Simulation summary

tantalum silicide TaSi2 (P6_222, no. 180), H_i migration, no tunneling, in the fastest direction, along [001], under 1 bar of H2, as if the solution stayed dilute and no compound formed | RPBE + harmonic transition-state theory on rescaled r2SCAN geometries and vibrations (remark: not checked against measurements) | log10 of the permeability in atoms/(m s) (100 °C) -2.0 | log10 of the permeability in atoms/(m s) (400 °C) 7.6 | log10 of the permeability in atoms/(m s) (800 °C) 12.1